Computed values

| crystal | symmetry | system | functional | E_surf [J m⁻²] |
|---|---|---|---|---|
| LiLu2Pt | Fm-3m | (110)-oriented surface, thickness t = 9.6 Å | PET-OMAD-S (machine-learned potential) | 1.16 |